| Crystal | Symmetry | Functional | Transverse acoustic velocity vT in polycrystalline form [km/s] | θD from the mean sound velocity [K] |
|---|---|---|---|---|
| ScIn4GaN6 | C2/m | PBEsol | 3.608 | 524.4 |